{"compound": "MgO", "system": "Zn_Mg, ground-state configuration in each charge state", "method": "r²SCAN", "remark": "not checked against measurements", "relaxation volume in charge state +1 with the Fermi level at the valence band maximum [Å3]": 1.0, "ΔV_rel (q = +1, EF = EC) [Å3]": 10.8}